{"formula": "α-cristobalite SiO2 (101) with silanol number αOH = 4.9 nm⁻² (single silanols)", "case": "surface O atom (bonded to H and Si, and to Ga of the adsorbate; donating an H bond to O; 0.1 Å below the adsorbate-free surface's top heavy atom) beside intact adsorbed GaI3, adsorbed at an areal density of 0.61/nm²", "xc": "r2SCAN ΔSCF on r2SCAN+rVV10 geometries", "remark": "its lab check passed, but had no case like this", "core-level O 1s binding energy (from the vacuum level of the adsorbate-free surface, calibrated to one measured line) [eV]": 539.28, "core-level O 1s binding-energy shift (relative to the substrate's own line) [eV]": 1.30, "initial-state part of the O 1s shift (relative to the substrate's own line) [eV]": 1.51, "final-state (screening) part of the O 1s shift (relative to the substrate's own line) [eV]": -0.21}
{"formula": "bare, unpassivated (-111) surface of the monoclinic polymorph of HfO2", "case": "surface O atom (bonded to 2 Hf, and to Zr of the adsorbate; 0.1 Å above the adsorbate-free surface's top heavy atom) beside the adsorbed product of the step ZrCl4 → ZrCl3* + Cl*, adsorbed at an areal density of 0.76/nm²", "xc": "PBEsol ΔSCF on r2SCAN+rVV10 geometries", "remark": "its lab check passed, but had no case like this; the product may have lower forms", "core-level O 1s binding energy (from the vacuum level of the adsorbate-free surface, calibrated to one measured line) [eV]": 535.86, "core-level O 1s binding-energy shift (relative to the substrate's own line) [eV]": 0.21}
{"formula": "(0001)-oriented α-Al2O3 with its surface hydroxylated to 15.3 bridging OH per nm²", "case": "O atom (in C4H10O2Sb; bonded to C and Sb; accepting an H bond from O; one of 2 alike) of the adsorbed product of the step O-H* + Sb(OEt)3 → O-Sb(OEt)2* + EtOH, adsorbed at an areal density of 0.73/nm²", "xc": "PBEsol ΔSCF on r2SCAN+rVV10 geometries", "remark": "its lab check passed, but had no case like this; the product may have lower forms; less sure, as electrons probably drifted into a level that the hole pulls down", "core-level O 1s binding energy (from the vacuum level of the adsorbate-free surface, calibrated to one measured line) [eV]": 535.56, "core-level O 1s binding-energy shift (relative to the substrate's own line) [eV]": 1.22}
{"formula": "bare (101) surface of anatase TiO2", "case": "O atom (bonded to Mo) of intact adsorbed MoOCl4, adsorbed at an areal density of 0.86/nm²", "xc": "HSE06 ΔSCF on r2SCAN+rVV10 geometries", "remark": "its lab check passed, but had no case like this; partly dissociated, with a bond stretched by over 18%; at best metastable, as a reacted form is lower", "core-level O 1s binding energy (from the vacuum level of the adsorbate-free surface, calibrated to one measured line) [eV]": 537.40, "core-level O 1s binding-energy shift (relative to the substrate's own line) [eV]": 1.75}
{"formula": "bare, unpassivated (-111) surface of the monoclinic polymorph of ZrO2", "case": "O atom (bonded to C, and to Zr of the surface; O-C 1.29 Å, O-surface Zr 2.16 Å) of intact adsorbed CoCp(CO)2, adsorbed at an areal density of 0.75/nm²", "xc": "r2SCAN ΔSCF on r2SCAN+rVV10 geometries", "remark": "its lab check passed, but had no case like this; less sure, as electrons probably drifted into a level that the hole pulls down", "core-level O 1s binding energy (from the vacuum level of the adsorbate-free surface, calibrated to one measured line) [eV]": 536.03, "core-level O 1s binding-energy shift (relative to the substrate's own line) [eV]": 0.88, "final-state (screening) part of the O 1s shift (relative to the substrate's own line) [eV]": 0.62}
{"formula": "clean (0001) surface of hexagonal La2O3", "case": "surface O atom (bonded to 4 La; 1.1 Å below the adsorbate-free surface's top heavy atom) beside reacted SiHCl3 (split into Cl2HSi (on La and O) and Cl (on La)), adsorbed at an areal density of 0.83/nm²", "xc": "HSE06 ΔSCF on r2SCAN+rVV10 geometries", "remark": "its lab check passed, but had no case like this; other products may be lower; a little less sure, as it converged slowly", "core-level O 1s binding energy (from the vacuum level of the adsorbate-free surface, calibrated to one measured line) [eV]": 532.91}
{"formula": "clean wurtzite ZnO(10-10)", "case": "surface O atom (bonded to 3 Zn, and to Zr of the adsorbate; 0.1 Å above the adsorbate-free surface's top heavy atom; one of 2 alike) beside the adsorbed product of the step ZrCp(NMe2)3 → Zr(C5H5)(NMe2)2* + NMe2*, adsorbed at an areal density of 0.75/nm²", "xc": "PBEsol ΔSCF on r2SCAN+rVV10 geometries", "remark": "its lab check passed, but had no case like this; the product may have lower forms", "core-level O 1s binding energy (from the vacuum level of the adsorbate-free surface, calibrated to one measured line) [eV]": 535.66, "core-level O 1s binding-energy shift (relative to the substrate's own line) [eV]": 0.04}